Simulation summary

Task: estimate the HSE06 + spin-orbit coupling result for electrons in Zn2SeS in R3m.
Answer: highest power factor over relaxation time (300 K) 1.7 ×10¹⁰ W/(m K² s), highest power factor over relaxation time (600 K) 4.6 ×10¹⁰ W/(m K² s) and highest power factor over relaxation time (900 K) 8.2 ×10¹⁰ W/(m K² s)